Calculated properties

| formula | symmetry | system | method | work function Φ [eV] |
|---|---|---|---|---|
| Sc3AsTe (100) | No. 11 | 6.4 Å film | LDA | 2.6 |
| HfZr2Ga2 (100) | No. 127 | 7.2 Å film | v2-sregTM | 3.8 |